{"compound": "gaseous Cu(nacnac)(PH3)", "system": "name: (N,N'-dimethyl-2,4-pentanediiminato)(phosphine)copper", "method": "ωB97M-V//ωB97X-D3(BJ)", "N 2p contribution to the hole orbital after ionisation without geometry relaxation [%]": 46, "C 2p contribution to the hole orbital after ionisation without geometry relaxation [%]": 43, "H 1s contribution to the hole orbital after ionisation without geometry relaxation [%]": 6, "root-mean-square (RMS) radius of the orbital from which the electron is removed in vertical ionization [angstrom]": 2.0}
{"compound": "gaseous Fe(CO)(NO)2", "system": "name: carbonyldinitrosyliron", "method": "ωB97M-V//ωB97X-D3(BJ)", "remark": "spin-contaminated", "N 2p contribution to the hole orbital after ionisation without geometry relaxation [%]": 47, "O 2p contribution to the hole orbital after ionisation without geometry relaxation [%]": 31, "Fe 3d contribution to the hole orbital after ionisation without geometry relaxation [%]": 12, "C 2p contribution to the hole orbital after ionisation without geometry relaxation [%]": 6, "weight of the vertical-ionisation hole orbital outside the span of the occupied free-atom shells [%]": 4, "root-mean-square (RMS) radius of the orbital from which the electron is removed in vertical ionization [angstrom]": 2.2}
{"compound": "gaseous B(NHMe)3", "system": "name: tris(methylamino)borane", "method": "ωB97M-V//ωB97X-D3(BJ)", "N 2p contribution to the hole orbital after ionisation without geometry relaxation [%]": 86, "H 1s contribution to the hole orbital after ionisation without geometry relaxation [%]": 11, "root-mean-square (RMS) radius of the orbital from which the electron is removed in vertical ionization [angstrom]": 1.9}
{"compound": "gaseous NbF4(NHMe)", "system": "name: tetrafluoro(methylamido)niobium", "method": "ωB97M-V//ωB97X-D3(BJ)", "N 2p contribution to the hole orbital after ionisation without geometry relaxation [%]": 68, "H 1s contribution to the hole orbital after ionisation without geometry relaxation [%]": 10, "Nb 4d contribution to the hole orbital after ionisation without geometry relaxation [%]": 10, "F 2p contribution to the hole orbital after ionisation without geometry relaxation [%]": 6, "C 2p contribution to the hole orbital after ionisation without geometry relaxation [%]": 5, "root-mean-square (RMS) radius of the orbital from which the electron is removed in vertical ionization [angstrom]": 1.5}
{"compound": "gaseous WO2(NMe2)2", "system": "name: bis(dimethylamido)dioxotungsten", "method": "ωB97M-V//ωB97X-D3(BJ)", "N 2p contribution to the hole orbital after ionisation without geometry relaxation [%]": 74, "H 1s contribution to the hole orbital after ionisation without geometry relaxation [%]": 16, "O 2p contribution to the hole orbital after ionisation without geometry relaxation [%]": 5, "root-mean-square (RMS) radius of the orbital from which the electron is removed in vertical ionization [angstrom]": 2.3}
{"compound": "gaseous As(NMe2)3", "system": "name: tris(dimethylamino)arsine", "method": "ωB97M-V//ωB97X-D3(BJ)", "N 2p contribution to the hole orbital after ionisation without geometry relaxation [%]": 78, "H 1s contribution to the hole orbital after ionisation without geometry relaxation [%]": 18, "root-mean-square (RMS) radius of the orbital from which the electron is removed in vertical ionization [angstrom]": 2.2}
{"compound": "gaseous Zr(NEt2)4", "system": "name: tetrakis(diethylamido)zirconium", "method": "ωB97M-V//ωB97X-D3(BJ)", "N 2p contribution to the hole orbital after ionisation without geometry relaxation [%]": 74, "H 1s contribution to the hole orbital after ionisation without geometry relaxation [%]": 12, "C 2p contribution to the hole orbital after ionisation without geometry relaxation [%]": 7, "Zr 4d contribution to the hole orbital after ionisation without geometry relaxation [%]": 4, "root-mean-square (RMS) radius of the orbital from which the electron is removed in vertical ionization [angstrom]": 2.0}
{"compound": "gaseous HfCl(NH2)3", "system": "name: triamidochlorohafnium", "method": "ωB97M-V//ωB97X-D3(BJ)", "N 2p contribution to the hole orbital after ionisation without geometry relaxation [%]": 91, "Hf 5d contribution to the hole orbital after ionisation without geometry relaxation [%]": 6, "root-mean-square (RMS) radius of the orbital from which the electron is removed in vertical ionization [angstrom]": 2.1}